Calculated properties

According to rev-vdW-DF2, the reaction hfac* + NH3* → Hhfac* + NH2* on Rh(100) (Hhfac: hexafluoroacetylacetone (enol), hfac: hexafluoroacetylacetonate) has a transition-state N–H bond length for the bond being broken of 1.70 Å, a r(O···H) of the newly forming bond in the transition structure of 1.04 Å, a magnitude of the imaginary frequency at the transition state in the rigid-slab approximation of 249 1/cm, a net adsorbate charge at the transition state from Bader analysis of -1.00 e and a zero-point energy correction to the forward activation energy of -0.07 eV. According to r2SCAN+rVV10, the reaction Si-O + H2 → Si-H + H-O of one molecule with one Si-O bond in borosilicate glass with four B to 15 Si (modelled as Si30B8O72) (at the bond with the lowest transition state found) (remark: barely checked against measurements; the glass is a bond-switching model; probably about 0.2 eV too low, to judge by coupled cluster on molecules) has a transition-state energy above the molecule's lowest state beside the bond of 2.04 eV. According to PBEsol on r2SCAN geometries, one impact of a neutral 75 eV Ar atom on Mo(110) without adsorbates (incident along the normal, on a line that passes 0.87 Å from Mo at the top and 0.84 Å from Mo 2.1 Å below the top, slab at 0 K, at the moment of the greatest force on the projectile) (remark: not checked against measurements; one trajectory, not a mean) has a potential energy V (zero for the slab at rest with the projectile far away) of 32.42 eV. At the DFT-PBEsol level, Pca2₁ ZrO2 with 12.5% Gd on cation sites, compensated by vacancies on 3.12% of O sites ((001) film at +2% biaxial strain, one quasi-random Zr28Gd4O62 cell, single domain, axis 1 the long one and 3 along the polarization as counted from fluorite) (remark: not checked against measurements; a more distorted form of the stress-free polar phase is lower) shows an out-of-plane d33,f of a substrate-clamped film of -5.49 pm/V. According to DFT-r2SCAN, a near-interface Ge dangling bond (three O neighbours) with an extra F, GeO2 on Ge(111) (5.9 Å into the amorphous GeO2 from interface 2) (remark: one site in one model; the site was built around H, so may be tight; a lower structure may be missing; not checked against measurements) has an E_b,F (positive if bound) w.r.t. interstitial F 5.9 Å into amorphous GeO2 at E_F = E_C(Ge) of 1.96 eV. According to r2SCAN molecular dynamics, the B primary knock-on atom (PKA) in BN (boron nitride) (hexagonal BN structure, bonded to 3 N, 192-atom cell at 0 K, at r2SCAN+rVV10's lattice, kicked along [-1 0.31 0.69 0.57], 47° from pointing at a bonded neighbour, on a line that passes 0.8 Å from the N atom 4.0 Å ahead, one trajectory after a recoil of 42.8 eV) has a time to peak potential energy of 68.9 fs, a distance of the primary knock-on atom (PKA) from its initial position when the potential energy is highest of 3.98 Å, a shortest B-B interatomic distance in the supercell during the trajectory of 1.26 Å, a shortest B-N interatomic distance in the supercell during the trajectory of 0.94 Å and a shortest N-N interatomic distance in the supercell during the trajectory of 1.38 Å. According to optB86b-vdW on r2SCAN geometries, dissolved Be in Al in Fm-3m (remark: the same calculation in r2SCAN missed its lab check on differences between solutes) has an activation energy for vacancy-mediated diffusion at equilibrium, referenced to the most stable site of 0.99 eV. According to PBEsol on HSE06 geometries, the W_Hf–V_O complex in ordered Hf0.5Zr0.5O2 in Pc, No. 7 (polar orthorhombic phase, Hf and Zr in alternate (001) planes, charge -1, spin 1/2, on the O site with 1 Hf and 2 Zr at a mean 2.11 Å, about C1 symmetry, nucleus: O with 1 Hf at 2.06 Å, 1 W at 2.06 Å and 1 Zr at 2.26 Å, 2.06 Å from the atom with the most spin) (remark: this charge is never the stable one; the ground state is unsure; the sign means little, as η is near 1) has a ¹⁷O nuclear quadrupole coupling e²Qq/h of -2.83 MHz. At the HSE06 on r2SCAN+rVV10 geometries level, a free-standing (100) slab of polar orthorhombic (Pca21) HfO2 with 6 cation layers (polar axis c, with 2 × (O replaced by 2 F) on each face per 25 Å² cell) (remark: not checked against measurements; the bare film is only metastable) shows a substitution energy per O replaced with 2 F, relative to the clean slab, with HF as reactant and H2O as by-product (negative if exothermic) of -2.052 eV and an ionisation potential shift relative to the clean slab (measured from the bulk valence band maximum, averaged over the two faces) of 1.55 eV. At the level of a mean-field microkinetic model on r2SCAN+rVV10//rev-vdW-DF2 (worse than guessing on published processes), thermal atomic layer deposition of Mo2N from MoCl4 followed by (CH3)3CNH2 on the Mo/N-terminated (001) surface of β-Mo2N (doses: 10 Pa for 2 s then 100 Pa for 10 s, with 5 s purges) (remark: this model missed its lab check; the model lacks some of a nitride's states, so a lack of growth may be false; no growth of Mo2N; that may be false, as this functional puts deposition too far uphill) shows a net GPC (Mo, 400 °C) of 0.00 atoms/nm² and a net GPC (N, 400 °C) of 0.00 atoms/nm². According to PBE0-D3(BJ)/SMD//B3LYP-D4, aqueous Si-Cl bond hydrolysis in the halogen-etched Si model cluster Si(SiH3)3-Cl (1 further explicit water, in pure water, direct path with no adduct) (remark: this method missed its lab check; the change with temperature is unreliable; rough, as its top isn't a saddle; a lower path may exist) has a log10 of the pseudo-first-order Eyring rate constant per bond in s⁻¹ at 80 °C in pure water of -1.3 and a log10 of the pseudo-first-order Eyring rate constant per bond in s⁻¹ at 160 °C in pure water of 0.0. According to r2SCAN+rVV10, the etch step *GaCl2 + Cl2(g) → *GaCl2-Cl + Cl (on 1 As), where Cl is shared with Ga (Cl2 splitting its Cl-Cl bond; once the site has reacted with 2 Cl2) on bare (110)-oriented GaAs substrate (1.35 nm² cell) (remark: the molecule first splits at other atoms; the saddle covers only a later part of the step; charges from the smooth valence density) has an AIM atomic charge of the reacting Ga at the TS geometry of 1.32 e and an AIM atomic charge of the reacting As at the TS geometry of -0.45 e. At the RPBE on r2SCAN+rVV10 geometries level, a polar o-phase (Pca21) Hf0.5Zr0.5O2(001) capacitor with LaO-terminated LaNiO3(001) top and bottom electrodes shorted together (8 cation planes thick, ordered alloy, cubic perovskite LaNiO3 strained to fit the film, abrupt single-domain model, polarization counted from cubic fluorite) (remark: the same calculation in r2SCAN+rVV10 missed its lab check; the electrode is strained by up to 6.2%; an electrode reconstructed; includes any change in the interface's bonding) shows an n-type SBH difference between polarization states (away from minus toward the electrode) of 0.35 eV. According to DFT-HSE06, the Ge_Zr–Ti_Zr complex in monoclinic zirconium(IV) oxide in P21/c, No. 14 (charge +1, spin 1/2, about C1 symmetry, nucleus: O with 1 Ti at 1.91 Å and 2 Zr at 2.11 to 2.14 Å, 2.57 Å from the atom with the most spin) (remark: a lower, rearranged state exists) has a local p-channel spin population (PAW-sphere projection) of 0.015 electrons. At the ωB97M-V/SMD//B3LYP-D4 level, the aqueous cleavage of the Si-O bond of Si(CH3)2-O in the ring Si(CH3)2O(SiH2O)2 (a cluster model of a low-k organosilicate) by HF with H3O⁺ (3 further explicit waters, etchant at 1 mol/L, its parts already together, direct path with no adduct) (remark: this method missed its lab check) shows an E_el(reactant complex) − E_el(separated reactants) of -32.5 kJ/mol, a TS ΔE_el vs. isolated reactants (Si-F forming, Si-O breaking, 3 H transfers) of 21.1 kJ/mol and an electronic energy of the exit-channel complex relative to the separated-reactant asymptote of -66.8 kJ/mol. According to DFT-PBEsol, the band of the symmetric C-H stretch of CH3 bonded to N (3 modes per cell) at the reacting site before the step N-Hf(NH2)(NMe2)2* + NH3 → N-Hf(NH2)2(NMe2)* + HNMe2 (earlier: Hf(NMe2)4 binds at N-H and loses NMe2 as HNMe2, then NH3 replaces the grafted group's NMe2 with NH2, releasing HNMe2) on β-Si3N4(0001) with 6.0 NH2 and 6.0 NH per nm² (1.5 nm² cell) (remark: not checked against measurements) has an IR intensity per cell with the field normal to the surface of 61 km/mol.